{"formula": "Cu in place of Ni at the Σ = 5 (310) symmetric tilt grain boundary (tilt axis [001]) in fluorite NiSi2", "case": "solute on the Ni site 0.2 Å away from the interface plane, boundary area of 0.92 nm² per solute atom", "xc": "r2SCAN meta-GGA", "remark": "not checked against measurements", "segregation energy from a substitutional site in bulk NiSi2 (negative if bound) [eV]": -1.45}